First-principles data

compound & space group & case & theory & remark & result \\
\hline
β-silicon nitride & - & Bi$_\text{Si}$ center, lowest-energy structure taken separately for each charge & DFT-HSE06 & not checked against measurements & min eig(P$_{ij}$), elastic dipole tensor, q = -1, E$_{F}$ − E$_{VBM}$ = 0 (positive for expansion) 7.9 eV; median eigenvalue of P$_{ij}$ for q = -1 and E$_{F}$ = E$_{v}$ (positive = lattice expansion) 8.5 eV; P$_{max}$(q = -1, E$_{F}$ = E$_{VBM}$), largest eigenvalue of the elastic dipole tensor (positive = expansion) 34.0 eV \\
zinc-blende ZnS & F$\bar{4}$3m & H$_\text{i}$–H$_\text{i}$ center, lowest-energy structure taken separately for each charge & DD-r2SCAN & the pair may not be bound; not checked against measurements & min eig(P$_{ij}$), elastic dipole tensor, q = +2, E$_{F}$ − E$_{VBM}$ = 0 (positive for expansion) 12.9 eV; median eigenvalue of P$_{ij}$ for q = +2 and E$_{F}$ = E$_{v}$ (positive = lattice expansion) 13.2 eV; P$_{max}$(q = +2, E$_{F}$ = E$_{VBM}$), largest eigenvalue of the elastic dipole tensor (positive = expansion) 16.3 eV \\
monoclinic zirconia & - & Au$_\text{Zr}$ center, lowest-energy structure taken separately for each charge & DD-r2SCAN & not checked against measurements & min eig(P$_{ij}$), elastic dipole tensor, q = +1, E$_{F}$ − E$_{VBM}$ = 0 (positive for expansion) -10.7 eV; median eigenvalue of P$_{ij}$ for q = +1 and E$_{F}$ = E$_{v}$ (positive = lattice expansion) 0.1 eV; P$_{max}$(q = +1, E$_{F}$ = E$_{VBM}$), largest eigenvalue of the elastic dipole tensor (positive = expansion) 7.2 eV \\
zinc-blende SiGe & F-43m & interstitial Mn, an ordered alloy, in the lowest form on its migration path & DFT-HSE06 & not checked against measurements & min eig(P$_{ij}$), elastic dipole tensor, q = +1, E$_{F}$ − E$_{VBM}$ = 0 (positive for expansion) 4.1 eV; median eigenvalue of P$_{ij}$ for q = +1 and E$_{F}$ = E$_{v}$ (positive = lattice expansion) 5.6 eV; P$_{max}$(q = +1, E$_{F}$ = E$_{VBM}$), largest eigenvalue of the elastic dipole tensor (positive = expansion) 5.6 eV \\
monoclinic InGaZnO$_{4}$ (IGZO) & P2/m & Sn$_\text{In}$–N$_\text{O}$ center, cation-ordered supercell, global-minimum configuration found per charge state & DD-r2SCAN & the pair may not be bound; the supercell may bias an open shell's anisotropy; not checked against measurements & min eig(P$_{ij}$), elastic dipole tensor, q = +1, E$_{F}$ − E$_{VBM}$ = 0 (positive for expansion) -2.0 eV; median eigenvalue of P$_{ij}$ for q = +1 and E$_{F}$ = E$_{v}$ (positive = lattice expansion) 0.9 eV; P$_{max}$(q = +1, E$_{F}$ = E$_{VBM}$), largest eigenvalue of the elastic dipole tensor (positive = expansion) 7.7 eV \\
diamond cubic silicon & - & Zn$_\text{Si}$–B$_\text{Si}$ center, lowest-energy structure taken separately for each charge & DFT-HSE06 & the pair may not be bound & min eig(P$_{ij}$), elastic dipole tensor, q = -2, E$_{F}$ − E$_{VBM}$ = 0 (positive for expansion) -10.6 eV; median eigenvalue of P$_{ij}$ for q = -2 and E$_{F}$ = E$_{v}$ (positive = lattice expansion) -6.4 eV; P$_{max}$(q = -2, E$_{F}$ = E$_{VBM}$), largest eigenvalue of the elastic dipole tensor (positive = expansion) -6.4 eV \\
HfSiO4 & I41/amd & Cu on Hf's site, in its lowest form at each charge & DD-r2SCAN & the supercell may bias an open shell's anisotropy; not checked against measurements & min eig(P$_{ij}$), elastic dipole tensor, q = -2, E$_{F}$ − E$_{VBM}$ = 0 (positive for expansion) -2.7 eV; median eigenvalue of P$_{ij}$ for q = -2 and E$_{F}$ = E$_{v}$ (positive = lattice expansion) -0.4 eV; P$_{max}$(q = -2, E$_{F}$ = E$_{VBM}$), largest eigenvalue of the elastic dipole tensor (positive = expansion) 9.9 eV \\
theta-copper dialuminide & - & Sc$_\text{Al}$ center & DFT-r2SCAN & not checked against measurements & lowest eigenvalue of the elastic dipole tensor (positive for lattice expansion) 0.6 eV; median of the three elastic dipole tensor eigenvalues (positive when the crystal tends to expand) 5.0 eV; largest principal value of the elastic dipole tensor (positive for lattice expansion) 9.7 eV \\